First-principles data

With HSE06, we obtain for SnZn₂SiSb₄ (I-4) an enthalpy of formation of -0.08 eV per atom.
Calculations on In₂ZnCu₂Se₃S₂ (Cm) with HSE06 yield an enthalpy of formation of -0.66 eV per atom.
Calculations on RbTlSiSe3 (P1) with MACE-MPA-0 (machine-learned potential) yield an enthalpy of formation of -0.75 eV per atom.
Calculations on InSrN (P4/nmm) with PBEsol yield an enthalpy of formation of -0.52 eV per atom.
With SevenNet-0 (machine-learned potential), we obtain for In₃RuBa (Pm-3m) an enthalpy of formation of -0.30 eV per atom.
With PBEsol, we obtain for MgZn3S2SeTe (Pm) an enthalpy of formation of -0.74 eV per atom.
With rVV10, we obtain for ScGe₂InSe₅ (P3m1) an enthalpy of formation of -0.67 eV per atom.
Calculations on Ga3AlSb3N (Pmm2) with HSE06 yield an enthalpy of formation of -0.12 eV per atom.
With PET-OMAD-S (machine-learned potential), we obtain for In₄P₃Te (Pm-3m) an enthalpy of formation of 0.00 eV per atom.
Calculations on BaSnF6 (Fm-3m) with PET-MAD-S 1.6 (machine-learned potential) yield an enthalpy of formation of -3.31 eV per atom.
Calculations on GaCoFeTi (F-43m) with LDA yield an enthalpy of formation of -0.59 eV per atom.
With PET-OMAD-S (machine-learned potential), we obtain for half-Heusler CdLiP an enthalpy of formation of -0.47 eV per atom.
Calculations on TiIrRhIn (I-4m2) with SCAN (remark: doubtful: it includes the strain energy of another functional's geometry) yield an enthalpy of formation of -0.75 eV per atom.
Calculations on FeCuB2 (Imm2) with HSE06 (remark: doubtful: a missing or small moment may come from starting with too little spin, or none) yield an enthalpy of formation of 0.65 eV per atom.
Calculations on ZnIrCu₂ (P4/mmm) with AM05 (remark: doubtful: it includes the strain energy of another functional's geometry) yield an enthalpy of formation of -0.07 eV per atom.
With r2SCAN, we obtain for NbZr₂ScO₈ (I-4) an enthalpy of formation of -3.52 eV per atom.
Calculations on Ti₃TaC₂N₂ (P-6m2) with PBEsol+SOC (remark: doubtful: it includes the strain energy of another functional's geometry) yield an enthalpy of formation of -1.22 eV per atom.
Calculations on Cu2Pt3 (P-3m1) with LDA (remark: doubtful: it includes the strain energy of another functional's geometry) yield an enthalpy of formation of 0.19 eV per atom.
Calculations on Al₃InN₂As₂ (Cm) with LDA (remark: doubtful: it includes the strain energy of another functional's geometry) yield an enthalpy of formation of -0.51 eV per atom.
Calculations on GaAl₃Sc₄O₁₂ (P-1) with optB88-vdW (remark: doubtful: it includes the strain energy of another functional's geometry) yield an enthalpy of formation of -3.46 eV per atom.
Calculations on NiAlH6 (R-3) with PET-OMat-S (machine-learned potential) yield an enthalpy of formation of 0.12 eV per atom.
With SCAN, we obtain for VLi₃O₄ (C2/m) (remark: doubtful: it includes the strain energy of another functional's geometry) an enthalpy of formation of -2.45 eV per atom.
With LDA, we obtain for PtMo₂W (P4/mmm) an enthalpy of formation of -0.10 eV per atom.
With SevenNet-l3i5 (machine-learned potential), we obtain for LiHfNO (Pmmn) an enthalpy of formation of -2.21 eV per atom.
With PBEsol, we obtain for InKCs₂I₄ (P2/m) an enthalpy of formation of -1.38 eV per atom.
With PBEsol, we obtain for Ni₂TiLa (Amm2) an enthalpy of formation of -0.16 eV per atom.
Calculations on ZnAu₂Ti (P4/mmm) with MACE-MPA-0 (machine-learned potential) yield an enthalpy of formation of -0.34 eV per atom.
Calculations on TlLi₂SbO₄ (I-42m) with MACE-MPA-0 (machine-learned potential) yield an enthalpy of formation of -1.60 eV per atom.
With RPA@r2SCAN, we obtain for Ti3Mn (Immm) an enthalpy of formation of -0.12 eV per atom.
With r2SCAN+rVV10, we obtain for Ga₂PtRu (P4/mmm) an enthalpy of formation of -0.54 eV per atom.
Calculations on AgLiSe (P6₃/mmc) with r2SCAN yield an enthalpy of formation of -0.64 eV per atom.
With SCAN+rVV10, we obtain for LiKCsP (R3m) (remark: doubtful: it relaxed to a cell whose proportions differ from the given one's by over 8%) an enthalpy of formation of -0.42 eV per atom.